Q: What does rVV10 give for Ni4PdCo in P2/m, #10?
A: The N(E) within ~0.4 eV of E_F is 1.415 states/eV per atom, the spin polarisation near the Fermi level is -68.70 % and the largest single-site spin moment (m_max) is 1.812 μB.

Task: estimate the r²SCAN+SOC result for V3TaHf2N6 in R32, #155 (keeping the Hf2TaNb3N6 lattice).
Answer: N(E) within ~0.4 eV of E_F 0.475 states/eV per atom

Task: estimate the r2SCAN result for Cr2V3 in Fmmm, #69.
Answer: N(E) within ~0.4 eV of E_F 1.165 states/eV per atom

Q: What does r2SCAN give for Th2SiGeSe2 in Immm, #71?
A: The N(E) within ~0.4 eV of E_F is 0.185 states/eV per atom and the maximum zone-centre vibrational frequency of the computational cell is 299.7 1/cm.

Q: What does HSE06 give for PdCu5Ti2 in I4/mmm, #139?
A: The N(E) within ~0.4 eV of E_F is 0.524 states/eV per atom, the spin polarisation near the Fermi level is 19.91 % and the largest single-site spin moment (m_max) is 1.214 μB.

Task: estimate the BEEF-vdW result for TlMnTi2 in P4/mmm, #123.
Answer: N(E) within ~0.4 eV of E_F 0.738 states/eV per atom

Q: What does PBEsol give for GaMgN in P4/nmm, #129?
A: The N(E) within ~0.4 eV of E_F is 0.077 states/eV per atom.

Task: estimate the HSE06 result for Ti2GeSi3 in P4/mmm, #123.
Answer: N(E) within ~0.4 eV of E_F 0.525 states/eV per atom

Q: What does r2SCAN give for Ni4Cr in I4/m, #87?
A: The N(E) within ~0.4 eV of E_F is 1.272 states/eV per atom and the maximum zone-centre vibrational frequency of the computational cell is 292.1 1/cm.

Task: estimate the LDA result for Zr8AsP3 in I4mm, #107.
Answer: N(E) within ~0.4 eV of E_F 0.604 states/eV per atom

Task: estimate the TM result for HfMoGe in Pnma.
Answer: N(E) within ~0.4 eV of E_F 0.452 states/eV per atom

Task: estimate the HSE12+SOC result for Ti3TaHf2N6 in R32, #155.
Answer: N(E) within ~0.4 eV of E_F 0.247 states/eV per atom

Q: What does optB86b-vdW give for HfZrTi2Ta4Ge4 in Amm2 (at 4 GPa)?
A: The N(E) within ~0.4 eV of E_F is 0.558 states/eV per atom.

Q: What does SCAN give for dizirconium silicide in I4/mcm, #140?
A: The N(E) within ~0.4 eV of E_F is 0.518 states/eV per atom.

Q: What does HSE06 give for GaIn5S8 in I-4, #82?
A: The N(E) within ~0.4 eV of E_F is 0.225 states/eV per atom.

Q: What does mBEEF give for Al5In3 in Amm2?
A: The N(E) within ~0.4 eV of E_F is 0.412 states/eV per atom.